Calculated properties

| Crystal | Symmetry | Case | Functional | Work function [eV] |
|---|---|---|---|---|
| η-Zr4Pd2O | - | (110) surface plane, outermost layer Zr3Pd2O, subsurface Zr2Pd | r²SCAN | 3.46 |
| hexagonal Y3Mg3RhCuZn | P-6 | (0001) surface plane, outermost layer Mg3RhZn, subsurface Y3Cu | r²SCAN | 3.57 |
| hexagonal ErZnTl | P63/mmc | (11-21) surface plane, outermost layer ZnTl, subsurface Er | r²SCAN | 4.08 |
| Y10Sn3Sb3 | P-62m | (0001) surface, ending in half a plane of Y over Y3Sn3 | r²SCAN | 2.69 |
| trigonal VCr3Al2C2 | P3m1 | (0001) surface plane, outermost layer V, subsurface C | r²SCAN | 4.58 |
| hexagonal CaZnSn | P63mc | (10-12) surface plane, outermost layer a half-occupied layer of Zn, subsurface Sn | r²SCAN | 3.99 |
| monoclinic Y2PdAu | P21/m | (10-1) surface plane, outermost layer Pd, subsurface Y | r²SCAN | 3.19 |
| tetragonal Sc3Si | P42/n | (001) surface plane, outermost layer Sc (out of ScSi), subsurface Si (out of ScSi) and 2 Sc | r²SCAN | 3.57 |
| In5S8 | F-43m | (331) surface, ending in half a plane of S over 2 In | r²SCAN | 6.51 |
| EuPt4In | F-43m | (110) surface, ending in 2 Pt over EuPt2In | r²SCAN | 4.35 |
| cubic Nb4Fe2N | Fd-3m | (110) surface plane, outermost layer Fe, subsurface 2 Nb | r²SCAN | 3.85 |
| tetragonal CaMnIrGe2 | I-4m2 | (103) surface plane, outermost layer a half-occupied layer of Mn, subsurface Ge | r²SCAN | 3.70 |
| orthorhombic zirconium digermanide | Cmcm | (010) surface plane, outermost layer Ge, subsurface Zr | r²SCAN | 4.25 |
| cubic HfFeRhGa | F-43m | (111) surface plane, outermost layer a half-occupied layer of Fe, subsurface Hf | r²SCAN | 3.61 |
| Zr2InC MAX phase | - | (0001) surface plane, outermost layer Zr, subsurface C | r²SCAN | 4.52 |
| tetragonal La3Ni2B2N3 | I4/mmm | (001) surface plane, outermost layer LaN, subsurface B | r²SCAN | 2.04 |